First-principles data

| Compound | Symmetry | System | Functional | Remark | ω_max(Γ) [1/cm] |
|---|---|---|---|---|---|
| MgSrS2 | P4/mmm, no. 123 | - | PET-OMAD-S (machine-learned potential) | without LO-TO splitting | 305 |
| NaKCsSb | P-3m1, no. 164 | -1.5% [11-20] uniaxial strain | HSE06 | without LO-TO splitting | 151 |
| PbLi2GeS4 | I-42m, no. 121 | - | r²SCAN | without LO-TO splitting | 391 |
| ZrCu2Na2S4 | C2/m, no. 12 | - | SevenNet-0 (machine-learned potential) | without LO-TO splitting | 303 |